SCAN+rVV10 gives Pb2NbO4 (#139) a theoretical energy gap of 0.00 eV.
EAM (force field) predicts that PtAu3Cu2Al10 (Amm2) (remark: doubtful: it relaxed to a cell whose proportions differ from the given one's by over 8%) has an isotropic shear modulus μ (Hill approximation) of 34.55 GPa, a VRH Young's modulus of 93.17 GPa, a Poisson's ratio (Voigt–Reuss–Hill average) of 0.348, a speed of sound (longitudinal, polycrystalline) of 4.397 km/s, an aggregate shear-wave velocity V_S of 2.121 km/s and an elastic-constant Debye temperature T_D of 281.8 K.
DFT-HSE06 predicts that In5AlN4Sb2 (#156) has a theoretical energy gap of 0.00 eV.
optB88-vdW gives TaPdTe4 (Cm) a density of electronic states g(E) within roughly 0.2 eV on either side of the Fermi level of 0.565 states/eV per atom.